Simulation summary

* B2 RuSc: r2SCAN+rVV10 theoretical band gap E$_g$ 0.0 eV